formula & space group & case & theory & remark & surface energy γ [J/m²] \\
\hline
Zr$_3$N (zirconium nitride) & P6$_3$22, #182 & (11$\bar{2}$0) surface plane & LDA & - & 2.26 \\
Hf$_2$ZnN (hafnium zinc nitride) & Cmcm, #63 & (001) surface plane & r2SCAN & - & 1.80 \\
MgZnAs4 & P2221 & (111) surface & r2SCAN & perhaps lowered by a distortion & 0.62 \\
ordered Mg$_{0.5}$Cd$_{0.5}$S (110) & I$\bar{4}$2d, #122 & - & r2SCAN & - & 0.40 \\